Simulation summary

MgSn₂GeO₄, atomically thin sheet; HSE (remark: doubtful: it includes the strain energy of another functional's geometry); mixing enthalpy ΔH_mix with respect to MgSn₃O₄ and MgGe₃O₄ in the same 2D structure: 8.024 meV per atom